First-principles data

## MoSSe homobilayer with atomic sequence S-Mo-Se-Se-Mo-S from the bottom, on the sliding pathway from AbA BcB to AbA CaC, +2% equibiaxial strain, bottom-up stacking notation, uppercase anions
optB86b-vdW results
remark: the same calculation in r2SCAN+rVV10 missed its lab check; sensitive to the choice of valence shells
width of a shear domain wall (Frenkel-Kontorova model): 3.69 nm

## parallel bilayer of MoGe₂N₄ sliding from AbBcBbA BcCaCcB to AbBcBbA CaAbAaC stacking, stacking listed bottom to top, anions in uppercase
DFT (LDA) results
remark: the same calculation in r2SCAN+rVV10 missed its lab check
width of a shear domain wall (Frenkel-Kontorova model): 6.32 nm

## parallel bilayer of WSi₂N₄ sliding from AbBcBbA BcCaCcB to AbBcBbA CaAbAaC stacking, +4% equibiaxial strain, bottom-up stacking notation, uppercase anions
DFT (LDA) results
remark: the same calculation in r2SCAN+rVV10 missed its lab check
width of a shear domain wall (Frenkel-Kontorova model): 6.43 nm